Calculated properties

- m-HfO2, O vacancy next to a Si dopant on a Hf site (VO–SiHf), charge -1, spin 1/2, on the O site with 3 Hf at a mean 2.08 Å, about C1 symmetry, nucleus: Hf with 6 O at 2.02 to 2.27 Å and 1 Si at 2.75 Å, 2.75 Å from the atom with the most spin: PBEsol on HSE06 geometries (remark: the isotropic part lacks core polarization) isotropic ¹⁷⁷Hf hyperfine coupling a 36.8 MHz, axial ¹⁷⁷Hf hyperfine coupling b (A∥ = a + 2b) 7.96 MHz